Computed values

PET-OMat-S (machine-learned potential) predicts that RuFeIr6 in P4/mmm has a mean atomic volume of 14.1 Å^3/atom.
evGW0@r2SCAN predicts that C14H8Se2 in P21/c has a computed energy band gap of 4.33 eV.
optB88-vdW predicts that Fe2Ni9Si in P4/mmm has a net spin moment of 0.80 μ_B/atom.
PBEsol predicts that Ti3Pt4Bi4 in I-42m has a mean atomic volume of 22.5 Å^3/atom.